Simulation summary

We ran r²SCAN on HSE06 geometries on the Y_{i} defect in Si (charge 0, spin 3/2, about Td symmetry, nucleus: Si with 4 Si at 2.33 to 2.35 Å, 4.56 Å from the atom with the most spin, mean of 12 alike) (remark: the ground state is unsure; probably depends on the cell's size) and found that its spin density integrated over the atom's Voronoi cell is 0.016 electrons.

We ran HSE06 on a B_{Si}-Cu_{i} pair in alpha-quartz SiO2 (charge -1, spin 1/2, about C2 symmetry, nucleus: Cu with 2 O at 2.07 Å and 1 Si at 2.34 Å, part of the defect and with the most spin) (remark: this charge is never the stable one) and found that its spin density integrated over the atom's Voronoi cell is 0.329 electrons, its local s-channel spin population (PAW-sphere projection) is 0.120 electrons, its site-projected net spin of p character (PAW sphere) is 0.030 electrons and its integrated d spin density inside the atomic PAW sphere is -0.058 electrons.

When the As_{N} defect in beta-Si3N4 (charge +1, spin 1/2, on the N site with 3 Si at a mean 1.73 Å, about C3h symmetry, nucleus: Si with 3 N at 1.70 to 1.71 Å and 1 As at 2.18 Å, 2.18 Å from the atom with the most spin, mean of 3 alike) is calculated with HSE06 (remark: this charge is never the stable one), the spin density integrated over the atom's Voronoi cell is 0.012 electrons, the local s-channel spin population (PAW-sphere projection) is -0.002 electrons, the site-projected net spin of p character (PAW sphere) is -0.005 electrons and the integrated d spin density inside the atomic PAW sphere is 0.005 electrons.

We ran r²SCAN on HSE06 geometries on a P_{Si}-V_{C} pair in 4H-SiC (4H polytype, charge 0, spin 1/2, on the quasi-cubic site of C and the quasi-cubic site of Si, about Cs symmetry, nucleus: Si with 4 C at 1.88 to 1.89 Å, 3.06 Å from the atom with the most spin, mean of 2 alike) and found that its spin density integrated over the atom's Voronoi cell is 0.018 electrons.

When a Si_{Al}-V_{Al} pair in α-Al2O3 (space group R-3c) (charge 0, spin 1, about C1 symmetry, nucleus: Si with 6 O at 1.75 to 1.88 Å, part of the defect, 3.8 Å from the atom with the most spin) is calculated with HSE06, the spin density integrated over the atom's Voronoi cell is 0.000 electrons.

We ran r²SCAN on HSE06 geometries on the S_{O} defect in monoclinic HfO2 (space group P21/c) (charge +1, spin 1/2, on the O site with 3 Hf at a mean 2.08 Å, about C1 symmetry, nucleus: Hf with 6 O at 2.06 to 2.17 Å and 1 S at 2.44 Å, 2.44 Å from the atom with the most spin) (remark: this charge is never the stable one) and found that its spin density integrated over the atom's Voronoi cell is -0.004 electrons.

When a vacancy of In next to a vacancy of P in zinc-blende InP (space group F-43m) (charge -1, spin 1/2, about C3v symmetry, nucleus: In with 4 P at 2.56 to 2.58 Å, 4.01 Å from the atom with the most spin, mean of 6 alike) is calculated with PBEsol on HSE06 geometries (remark: this charge is never the stable one), the spin density integrated over the atom's Voronoi cell is 0.006 electrons.